formula  case  method  nearest Mo neighbor distance of the Pd solute [angstrom]  net Bader charge of the Pd solute [e]  Voronoi polyhedral volume of the Pd solute atom [Å3]
Pd at the Σ7 (321)[-111] symmetric tilt grain boundary in bcc Mo  site of lowest segregation energy, one solute atom per 0.93 nm²  r2SCAN meta-GGA  2.54  -1.00  15.6